| formula | space group | system | functional | average nearest-neighbor distance [Å] | separation of the film's two opposite outermost atomic planes [Å] | shortest interatomic distance [Å] |
|---|---|---|---|---|---|---|
| Mo2C | Pbcn | (110) surface, 11.1 Å film | DFT (r2SCAN) | 2.054 | 9.812 | 1.973 |